DFT results

Q: What does r2SCAN give for the (11-1) face of triclinic Sc7LuLa8O24 (P-1, No. 2)?
A: The surface energy γ is 1.3 J/m².

Q: What does r2SCAN give for the (001) face of tetragonal Pd3Mn2 (I4/mmm, No. 139)?
A: The surface energy γ is 1.4 J/m².

Task: estimate the r2SCAN result for the (201) face of monoclinic Hf8C2N3 (C2/m, No. 12).
Answer: surface energy γ 2.4 J/m²

Q: What does r2SCAN+rVV10 give for the (010) surface of Mg2CdZnS4 (Pmn21)?
A: The surface energy γ is 0.6 J/m².

Q: What does r2SCAN give for the (310) face of monoclinic IrMn3Sc2 (C2/m, No. 12)?
A: The surface energy γ is 1.8 J/m².

Task: estimate the r2SCAN+rVV10 result for the (210) surface of double perovskite Ba2YBiO6 (Fm-3m).
Answer: surface energy γ 1.4 J/m²

Q: What does r2SCAN give for the (011) face of orthorhombic AlZr3N (Cmcm, No. 63)?
A: The surface energy γ is 1.9 J/m².

Q: What does r2SCAN+rVV10 give for the (0001) surface of Bi8Te3 (R-3m)?
A: The surface energy γ is 0.2 J/m².

Task: estimate the r2SCAN result for the (102) face of monoclinic Ta3LiO8 (P21/c, No. 14).
Answer: surface energy γ 1.1 J/m²

Q: What does PBEsol give for the (110) surface of TiZn2Ge (P4/mmm)?
A: The surface energy γ is 1.4 J/m².

Q: What does r2SCAN+rVV10 give for the (10-1) surface of La4AgTe3 (P2/c)?
A: The surface energy γ is 0.7 J/m².

Q: What does r2SCAN+D4 give for the (11-26) face of rhombohedral As3Se4 (R-3m, No. 166) (remark: perhaps lowered by a distortion)?
A: The surface energy γ is 0.1 J/m².

Task: estimate the r2SCAN+rVV10 result for the (041) surface of Ba4InO (Cmcm).
Answer: surface energy γ 0.5 J/m²

Q: What does r2SCAN+rVV10 give for the (010) surface of AgSn2As3 (Cc)?
A: The surface energy γ is 0.7 J/m².

Task: estimate the PBEsol result for the (11-24) face of hexagonal PdLiSb (P63/mmc, No. 194).
Answer: surface energy γ 0.7 J/m²

Q: What does r2SCAN+rVV10 give for the (11-1) surface of Pb4Sn11VTe16 (Cm)?
A: The surface energy γ is 0.4 J/m².